{"compound": "bixbyite indium oxide", "system": "complex of the O self-interstitial and a Mo atom occupying an In lattice site (O_i–Mo_In), charge +3, C1 symmetry", "method": "HSE06 at r2SCAN's lattice", "remark": "the defect has a further local mode, which wasn't calculated", "bond length O-O (at the defect) [Å]": 1.416}
{"compound": "amorphous InGaZnO4 (cooled at 270 K/ps)", "system": "In atom (with a share of the trapped electrons; neighbours O at 2.10, 2.11, 2.17 and 2.18 Å; nearest metal In at 2.86 Å; 2.38 Å from the defect) at an O vacancy holding one H (charge -1; as H on metal; the missing O was bonded to 2 In and 1 Ga; nearest metals In at 1.8 Å, Ga at 2.1 Å, In at 2.4 Å, In at 3.5 Å and Ga at 3.5 Å)", "method": "LAK on r2SCAN geometries", "remark": "such values missed their lab check, which had only other elements; a learned potential made the glass; it may ionize in a larger cell; metals trap two of the electrons, and in HSE06 such forms are almost never as stable as charge +1", "quadrupole coupling C_Q of ¹¹⁵In [MHz]": 180, "field-gradient asymmetry η": 0.39}
{"compound": "amorphous mixed oxide of indium, gallium and zinc in the atomic proportions 1:1:4", "system": "Zn atom (bonded to 4 O at 1.92 to 2.08 Å), defect-free, quenched sample 2", "method": "LAK on r2SCAN geometries", "remark": "such values missed their lab check; a learned potential made the glass", "quadrupole coupling C_Q of ⁶⁷Zn [MHz]": 30.1}
{"compound": "bare Ir(111)", "system": "surface Ir atom (bonded to H and 9 Ir; 0.1 Å above the adsorbate-free surface's top heavy atom) beside adsorbed atomic H, coverage 0.98 per nm²", "method": "RPBE ΔSCF on r2SCAN+rVV10 geometries", "core-level Ir 4f7/2 binding energy (from the Fermi level, calibrated to one measured line) [eV]": 60.54, "core-level Ir 4f7/2 binding-energy shift (relative to the substrate's own line) [eV]": -0.27}
{"compound": "oxygen-vacancy–hydrogen complex near the amorphous SiO2/amorphous InGaZnO4 interface (model no. 2)", "system": "3.4 Å into the amorphous InGaZnO4 from interface 2", "method": "HSE06", "remark": "one site in one model; the passivant doesn't stay bonded at the defect; includes a wider rearrangement of the stack; not checked against measurements", "binding energy (positive if bound) relative to a free H atom (charge +1 before and after) [eV]": 3.70, "binding energy (positive if bound) relative to a free H atom (Fermi level at the CBM of amorphous InGaZnO4) [eV]": 3.13}
{"compound": "K + Sr system (two neutral atoms in free space)", "system": "lowest electronic state found, classical scattering by the repulsive part of the potential, by centre-of-mass energy", "method": "scalar-relativistic CCSD(T)", "remark": "not checked against measurements", "momentum-transfer cross section (at 100 eV) [Å²]": 4.60, "momentum-transfer cross section (at 300 eV) [Å²]": 2.60, "momentum-transfer cross section (at 1000 eV) [Å²]": 1.24}
{"compound": "an isolated pair of neutral C and Pt atoms", "system": "lowest electronic state found, relative to the separate atoms", "method": "scalar-relativistic CCSD(T)", "remark": "not checked against measurements; lacks spin-orbit coupling, which matters here", "interaction energy (0.8 Å apart) [eV]": 126.2, "interaction energy (0.9 Å apart) [eV]": 69.68, "interaction energy (1 Å apart) [eV]": 37.27, "interaction energy (1.1 Å apart) [eV]": 18.22, "interaction energy (1.2 Å apart) [eV]": 6.864, "interaction energy (1.3 Å apart) [eV]": 0.137}
{"compound": "wurtzite GaN with P on 4.17% of the anion sites", "system": "stress-free, Ga48P2N46 cell, single domain", "method": "r2SCAN", "remark": "the same calculation in r2SCAN+rVV10 missed its lab check", "piezoelectric constant d33 [pm/V]": 2.4, "piezoelectric constant d31 [pm/V]": -1.2, "piezoelectric constant d15 [pm/V]": -2.7, "piezoelectric constant d33,f of a clamped film (along c) [pm/V]": 1.80}
{"compound": "Li2Ca2Ta3O10", "space_group": "I4/mmm, #139", "system": "r2SCAN structure", "method": "r2SCAN", "mean Fermi velocity [×10⁵ m/s]": 5.73}
{"compound": "CH3N(CH2)NH2* → CH2N(CH2)NH2* + H* on Cu(111)", "method": "optB88-vdW//rev-vdW-DF2", "remark": "not checked against measurements", "reaction energy (each species adsorbed separately) [eV]": 0.51}
{"compound": "gas-phase dissociative ionization e⁻ + GaHEt → GaEt⁺ + H + 2 e⁻", "method": "r2SCAN-D4//ωB97X-D3(BJ)", "remark": "not checked against measurements", "thermochemical threshold energy at 0 K [eV]": 9.07}
{"compound": "interstitial O in amorphous Ga-Zn oxide (Ga:Zn = 1:2)", "system": "charge -2, as an oxide ion, with O bonded to Ga at 1.88 Å, Zn at 1.95 Å, Ga at 2.03 Å, Zn at 2.47 Å", "method": "r2SCAN", "remark": "a learned potential made the glass", "highest harmonic wavenumber of the defect's atoms, with the host held [cm-1]": 635, "Bader charge of that O [e]": -1.32}
{"compound": "surface reaction CH3CH* + O* ⟶ CH2CH* + OH* on the Pt(111) slab", "method": "harmonic transition-state theory on r2SCAN+rVV10//rev-vdW-DF2", "remark": "the same calculation in rev-vdW-DF2 missed its lab check on barriers", "log10 of the forward rate constant in s⁻¹ (200 °C, per site at unit coverages)": 1.8, "log10 of the forward rate constant in s⁻¹ (300 °C, per site at unit coverages)": 3.8, "log10 of the forward rate constant in s⁻¹ (400 °C, per site at unit coverages)": 5.1, "log10 of the backward rate constant in s⁻¹ (300 °C, per site at unit coverages)": 2.2}
{"compound": "the gas-phase reaction As(SiH3)3 → As(SiH3)2 + SiH3", "method": "a collision-limit estimate on CCSD(T)//PBE0-D3(BJ)", "remark": "not checked against measurements", "log10 of an upper bound on the high-pressure rate constant in s⁻¹ (200 °C)": -12.4, "log10 of an upper bound on the high-pressure rate constant in s⁻¹ (300 °C)": -7.0, "log10 of an upper bound on the high-pressure rate constant in s⁻¹ (400 °C)": -3.2}
{"compound": "the reaction RuOF* → RuO* + F* on Ru(0001) precovered with 23.6 B per nm²", "system": "1.02 nm² cell", "method": "optB88-vdW//rev-vdW-DF2", "remark": "the same calculation in rev-vdW-DF2 missed its lab check on clean surfaces' barriers; the surface itself rearranges; the layer rearranges into a lower form than its reference; the layer has a lower arrangement that the search missed; the search may have missed a lower arrangement of the layer; only an estimate, as no saddle converged", "reverse activation barrier from the separately adsorbed products [eV]": 1.02}
{"compound": "reaction Sc(Me-amd)* → Sc* + Me-amd* on Al/Sc-terminated Al3Sc(111)", "system": "Me-amd: N,N'-dimethylacetamidinate", "method": "r2SCAN+rVV10//rev-vdW-DF2", "remark": "this method puts whole depositions too far uphill", "reaction energy (each species adsorbed separately) [eV]": 1.11}
{"compound": "interstitial O in amorphous In-Ga-Zn oxide (In:Ga:Zn = 1:2:1)", "system": "at a site where it rests at charge 0 as a peroxide ion, with O bonded to Zn at 2.04 Å, Zn at 2.04 Å, Zn at 2.05 Å, and O bonded to Ga at 2.01 Å, In at 2.20 Å, Fermi level at the conduction band minimum, against ½O2", "method": "HISS", "remark": "a learned potential made the glass; not checked against measurements, and a related check on crystals missed; a single hole may be bound too weakly; one site in one model", "formation energy (charge -1) [eV]": -0.53}
{"compound": "N replacing O near the interface of an amorphous Al2O3 layer on amorphous InGaZnO4", "system": "0.2 Å into the amorphous InGaZnO4 from interface 1", "method": "HISS", "remark": "one site in one model; includes a wider rearrangement of the stack; the same calculation in HSE06 missed its lab check", "transition level above valence band of amorphous InGaZnO4 (+4/+2) [eV]": 2.22}
{"compound": "interstitial H in a non-crystalline In-Ga-Zn mixed oxide (In:Ga:Zn = 1:3:2 by moles of metal)", "system": "mean over 6 sites with 1 In + 1 Zn around the site", "method": "HSE06", "remark": "a learned potential made the glass; not checked against measurements; in r2SCAN it would probably ionise first at some sites; a larger cell would probably lower r2SCAN's barrier at some sites", "lowest single-hop barrier (charge -1, from H on metal to a hydroxyl) [eV]": 1.02}
{"compound": "germanium", "space_group": "Fd-3m, #227", "system": "Si substituting for Ge at an extrinsic stacking fault (ESF) on (111), charge 0", "method": "r2SCAN (VASP)", "Bader charge of Si (on the site nearest the fault plane) [e]": 0.3, "shortest Si-Ge distance (on the site nearest the fault plane) [Å]": 2.416, "displacement of Si off its site (on the site nearest the fault plane) [Å]": 0.00, "Bader charge of Si (far from the fault) [e]": 0.3, "shortest Si-Ge distance (far from the fault) [Å]": 2.419, "displacement of Si off its site (far from the fault) [Å]": 0.00}
{"compound": "HfO2 (Pca2₁) doped with Te at 12.5% of the cation sublattice", "system": "stress-free, one quasi-random Hf28Te4O64 cell", "method": "PBEsol", "remark": "not checked against measurements", "Hill bulk modulus [GPa]": 204, "Hill shear modulus [GPa]": 103}
{"compound": "reaction Mo(CH2CHCH2)Cp(CO)2* → Mo(CH2CHCH)Cp(CO)2* + H* on Mo(110) precovered with 4.6 H per nm²", "system": "1.75 nm² cell", "method": "rev-vdW-DF2", "remark": "this method missed its lab check on clean surfaces' barriers; a bond is so stretched that an adsorbate may be little more than its pieces; an adsorbed state may be short-lived", "activation barrier from the adsorbed reactant [eV]": 0.55}
{"compound": "Σ3 (111)[1-10] symmetric tilt CSL boundary in CsCl-type RhAl with Al substituted by Rh", "system": "most stable site, one antisite atom per 0.61 nm²", "method": "r2SCAN", "shortest Rh-Al distance from the antisite atom [Å]": 2.25, "shortest Rh-Rh distance from the antisite atom [Å]": 2.63, "Hirshfeld magnetic moment of the Rh antisite atom [μB]": 0.00, "Voronoi volume of the Rh antisite atom [Å³]": 14.4}
{"compound": "β-Si3N4", "space_group": "P63/m", "system": "Nb on Si's site, net spin 1 μB at charge 0 and 2 μB at charge -1", "method": "HSE06", "remark": "such barriers missed their lab check, and real ones can be far lower", "Marcus capture barrier (electron capture at charge 0) [eV]": 0.33}